{"compound": "α-cristobalite SiO2(101) surface with 4.9 single silanol groups per nm²", "system": "C atom (in C2H6Ga; bonded to 3 H and Ga; one of 2 alike) of the adsorbed product of the step O-H* + GaMe3 → O-GaMe2* + CH4, coverage 0.61 per nm²", "method": "r²SCAN ΔSCF on r²SCAN+rVV10 geometries", "remark": "its lab check passed, but had no case like this; the product may have lower forms", "C 1s BE (vs. E_vac of the adsorbate-free surface, one-point calibration to experiment) [eV]": 289.25}